First-principles data

formula	space group	system	method	remark	energy relative to the most stable step site [eV]
Cu	No. 225	atomic fluorine adsorbed on the (100) surface, step-site F bonded to 1 edge Cu, non-reconstructed (9 -1 1) slab, steps ∥ [011], 11.4 Å terraces, 7.6 Å of step per adsorbate	PBEsol	not checked against measurements; on a coarse k-mesh; may be a saddle	0.58